Simulation summary

compound & system & method & remark & initial-state contribution to the O 1s binding energy shift from the average over O atoms in the defect-free film [eV] & initial-state chemical shift of the O 1s XPS binding energy from the same atom's defect-free value [eV] \\
\hline
InGaZnO$_{4}$ in the amorphous phase & O atom (bonded to 1 In, 1 Ga and 1 Zn; to 2 In and 1 Ga without the defect; 2.49 Å from the defect) at interstitial H (charge -1; as H on metal; nearest metals In at 1.8 Å, In at 1.8 Å, Ga at 2.7 Å, Ga at 3.1 Å and In at 3.2 Å) & r2SCAN & not checked against measurements; a learned potential made the glass; usually not the lowest form at this charge; without the cell's charged background, about 0.2 eV higher per unit of positive charge; with the core hole its sign may differ & -0.56 & -0.08 \\